Q: What does r²SCAN on HSE06 geometries give for the complex formed by Hf at the Al position and Y at the Al position in wurtzite aluminium nitride in P63mc (charge 0, spin 1/2, about C1 symmetry, nucleus: Al with 4 N at 1.88 to 1.89 Å, 5.31 Å from the atom with the most spin)?
A: The aluminum-27 nuclear quadrupole coupling eQV_zz/h is 1.73 MHz and the net spin within the atom's Voronoi cell is 0.007 electrons.